DFT results

Ti3Zn2In [P4/mmm] | r²SCAN+SOC | heat of formation -0.22 eV/atom
CaMgIn [P4/nmm], under an applied pressure of 1 GPa | r²SCAN | DOS near E_F (about ±0.2 eV) 0.398 states/eV per atom